Simulation summary

According to PBEsol+DMFT at 600 K, paramagnetic, FeMgSb4O12 (Cmmm) (double counting: following, bands: pbesol, kelvin: 600) has a paramagnetic DFT+DMFT gap of 0.5 eV, a max. long-lived local moment m_z (DMFT, PM phase) of 3.84 Bohr magnetons and a highest DMFT-calculated instantaneous local moment along the quantization axis of 3.87 Bohr magnetons.

At the DFT (r2SCAN) level, Mo2ZrO5 (Cmcm) shows a maximum magnetic moment on an individual atom of 0.89 Bohr magnetons, a magnetisation μ_0M of 0.00 T and a ferromagnetic stabilization energy relative to the lowest competing magnetic order of -166 meV per magnetic atom.

At the DFT (r2SCAN) level, ordered Be2Hg0.5Zn0.5P2 (P-4m2) shows a net magnetization of 0.00 μB/atom.

At the DFT (r2SCAN) level, FeK4Te3 (Cc) shows a heat of formation of -0.96 eV/atom.